hexagonal Ba3Fe2MoO9 [P63/mmc] / r2SCAN / maximum atom-resolved spin moment: 4.030 μ_B
monoclinic GdPt4P6 [C2/c] / PBE+U / maximum atom-resolved spin moment: 6.930 μ_B
MnNiCl4, nanosheet, keeping the CdNiCl4 lattice / HSE06 / maximum atom-resolved spin moment: 4.477 μ_B
monoclinic MnPdP2O7 [C2/c] / r2SCAN / maximum atom-resolved spin moment: 4.590 μ_B
Y2Mn2O7 [Fd-3m], spins ferromagnetic / HSE06 / maximum atom-resolved spin moment: 3.024 μ_B
NaCrP2S7 [C2] / rSCAN / maximum atom-resolved spin moment: 2.844 μ_B
stannite Cu2CoSiS4, +1.6% equibiaxial strain in (001), other strain components zero / r2SCAN / maximum atom-resolved spin moment: 2.384 μ_B / ΔE vs. the undeformed cell: 4.817 meV atom⁻¹ / average in-plane stress (tensile positive): 2.939 GPa
orthorhombic CsCuMnF5 [Imma] / r2SCAN / maximum atom-resolved spin moment: 4.490 μ_B
melilite-type Na2ZnV2O7 / r2SCAN / maximum atom-resolved spin moment: 0.000 μ_B
O3-NaCrO2 [R-3m], pressure: 5 GPa / SCAN / maximum atom-resolved spin moment: 2.859 μ_B
monoclinic NaCoAs3O9 [Cc] / r2SCAN / maximum atom-resolved spin moment: 2.720 μ_B
Bi2CoFeO6 [R3] / vdW-DF-cx / maximum atom-resolved spin moment: 3.665 μ_B